Computed values

R-3 CaSnF6(01-12) on F-43m ZnSe(110); r²SCAN+rVV10; work of separation: 0.419 J/m²; shortest distance across: 2.12 Å; interface dipole: -0.815 eV
cubic HoTl(100)/tetragonal Co2B(211) interface; r²SCAN+rVV10; work of separation: 4.33 J/m²; shortest distance across: 2.55 Å; contact potential: -1.58 eV
tetragonal BaWO4(001)/monoclinic BiSe2(100) interface; r²SCAN+rVV10; work of separation: 0.440 J/m²; shortest distance across: 2.38 Å; interface dipole: -0.922 eV
Pm-3n Nb3Sn(111) on Fm-3m Au(111); r²SCAN+rVV10; work of separation: 3.20 J/m²; shortest distance across: 2.73 Å; contact potential: -1.49 eV
cubic GeTe(110)/SiO2(110) [I-42d] interface, fit 2; r²SCAN+rVV10; work of separation: 1.08 J/m²; shortest distance across: 1.80 Å; interface dipole: -2.41 eV
tetragonal Mo2B(001)/cubic MgSe(100) interface; r²SCAN+rVV10 (remark: this method failed a lab check: work of separation); work of separation: 1.35 J/m²
hexagonal MoN(10-10)/pyrite-type CuS2(100) interface; r²SCAN+rVV10; work of separation: 1.89 J/m²; shortest distance across: 1.72 Å; contact potential: -1.00 eV
rhombohedral IrF3(01-12)/hexagonal ZnO(10-10) interface; r²SCAN+rVV10; work of separation: 1.42 J/m²; shortest distance across: 1.92 Å; interface dipole: 1.90 eV
tetragonal AlGaAs2(100) [zincblende (110)]/CsCl-type TlCl(100) interface; r²SCAN+rVV10; work of separation: 0.233 J/m²; shortest distance across: 3.02 Å; interface dipole: 0.489 eV
P6/mmm YSi2(10-10) on Fm-3m TaN(100); r²SCAN+rVV10; work of separation: 1.87 J/m²; shortest distance across: 2.34 Å; contact potential: 1.43 eV
Fd-3m LuRh2(100) on Ibam Ba2ZnBi2(010); r²SCAN+rVV10 (remark: this method failed a lab check: work of separation); work of separation: 1.98 J/m²
grossite CaAl4O7(110)/rhombohedral KPrO2(10-14) interface; r²SCAN+rVV10; work of separation: 1.81 J/m²; shortest distance across: 1.75 Å; interface dipole: 1.61 eV
P63/mmc Re(10-10) on Pnma BeAl2O4(100); r²SCAN+rVV10 (remark: this method failed a lab check: work of separation); work of separation: 2.86 J/m²
tetragonal WSi2(110)/hexagonal MoTe2(0001) interface, fit 2; r²SCAN+rVV10 (remark: this method failed a lab check: work of separation); work of separation: 0.860 J/m²
orthorhombic Cu2SnTe3(101)/cubic Ir(111) interface; r²SCAN+rVV10; work of separation: 2.37 J/m²; shortest distance across: 2.58 Å; contact potential: -1.41 eV
P6/mmm YbSi2(11-20) on P-3m1 Mg3Sb2(10-11); r²SCAN+rVV10 (remark: this method failed a lab check: work of separation); work of separation: 0.762 J/m²
monoclinic Pt3Si(11-1)/cubic SrPd2(111) interface; r²SCAN+rVV10; work of separation: 2.80 J/m²; shortest distance across: 2.39 Å; contact potential: 2.50 eV
fcc Pt(100)/monoclinic CuAl(001) interface; r²SCAN+rVV10; work of separation: 5.70 J/m²; shortest distance across: 2.43 Å; contact potential: 1.74 eV
hexagonal InGaO3(0001)/cubic CaO(100) interface, fit 2; r²SCAN+rVV10; work of separation: 1.07 J/m²; shortest distance across: 1.88 Å; interface dipole: 0.887 eV
B2 YAg(110)/fcc Cu(110) interface, fit 2; r²SCAN+rVV10; work of separation: 3.12 J/m²; shortest distance across: 2.65 Å; contact potential: -1.15 eV
hexagonal MoC(10-10)/rhombohedral Bi(01-12) interface; r²SCAN+rVV10; work of separation: 1.56 J/m²; shortest distance across: 2.28 Å; contact potential: 1.19 eV
cubic SrO(100)/zinc-blende ZnTe(110) interface; r²SCAN+rVV10; work of separation: 0.418 J/m²; shortest distance across: 1.91 Å; interface dipole: -1.65 eV
Pm-3m MgAu(110) on Fm-3m MnO(100); r²SCAN+rVV10 (remark: this method failed a lab check: work of separation); work of separation: 1.31 J/m²
Bi2O3(010) covered by Pt(111); r²SCAN+rVV10 (remark: this method failed a lab check: a work of adhesion's change between two substrates); work of separation: 1.01 J/m²; work of adhesion (at most twice the metal's surface energy): 1.01 J/m²; contact angle: 121 degrees